{"formula": "SrMoFeP2", "sg": "I-4m2, #119", "case": "spins up-up-down", "xc": "HISS", "magnetic moment [μ_B/atom]": 0.19}